amorphous SiO₂ surface bearing 4.1 OH groups per nm², reaction O-H* + MoO2Br2 → O-MoOBr2(OH)*, 1.45 nm² supercell, gas pressure 10 Pa
functional: transition-state theory on rev-vdW-DF2//r2SCAN+rVV10
remark: this method missed its lab check on sticking probabilities; one patch of a glass that a learned potential made; the product can fall back, so it assumes a further step that takes 1 s; the slab has a lower form; with estimated vibrations
log10 of the net rate per site in s⁻¹, ignoring competing reactions (150 °C): -11.1
log10 of the net rate per site in s⁻¹, ignoring competing reactions (250 °C): -11.7
log10 of the net rate per site in s⁻¹, ignoring competing reactions (350 °C): -12.1
log10 of the net rate per site in s⁻¹, ignoring competing reactions (450 °C): -12.4

InGaZnO₄ (amorphous), H atom (of a hydroxyl; nearest O at 0.985 and 1.76 Å; its O has Ga at 1.86 Å (which has 4 O), Zn at 2.04 Å (4 O), Zn at 2.48 Å (5 O)) at interstitial H (charge +1; as a hydroxyl; nearest metals Zn at 2.3 Å, Ga at 2.5 Å, Zn at 2.6 Å, Ga at 2.7 Å and Zn at 3.4 Å)
functional: HSE06 on r2SCAN geometries
remark: such values missed their lab check, which had only other elements; a learned potential made the glass
quadrupole coupling C_Q of ²H: 0.229 MHz
field-gradient asymmetry η: 0.06

o-HfO₂ (Pca2₁), Cr substituting for Hf
functional: DFT-HSE06
remark: this method missed its lab check on levels
zero phonon line (hole capture at charge -2): 4.31 eV
relaxation energy (hole capture at charge -2): 1.37 eV
mean phonon energy (hole capture at charge -2): 58 meV
lower bound on the Huang Rhys factor (hole capture at charge -2): 23.7
classical barrier to nonradiative capture (hole capture at charge -2): 1.57 eV
emission peak if radiative (hole capture at charge -2): 2.94 eV

(2×2)-O/Ru(0001) (0.25 ML, hcp hollow), Cl atom (bonded to Ti) of intact adsorbed TiCl4, surface coverage 0.99 nm⁻²
functional: PBEsol ΔSCF on r2SCAN+rVV10 geometries
remark: not checked against measurements; partly dissociated, with a bond stretched by over 18%; at best metastable, as a reacted form is lower; a bond of the surface opens
core-level Cl 2p3/2 binding-energy shift (relative to Cl bonded to Ti in gaseous TiCl4, after adding the adsorbate-free surface's work function): -2.87 eV

c-Si, substitutional Pt next to C at an interstitial site, charge +1, spin 1/2, about Cs symmetry, nucleus: Pt with 5 Si at 2.40 to 2.68 Å, part of the defect, 3.6 Å from the atom with the most spin
functional: r2SCAN on HSE06 geometries
remark: transition-metal guests' couplings missed their lab check; in a test radical the isotropic part was over 25% off the all-electron value
isotropic ¹⁹⁵Pt hyperfine coupling a: -9.04 MHz
axial ¹⁹⁵Pt hyperfine coupling b (A∥ = a + 2b): 15.0 MHz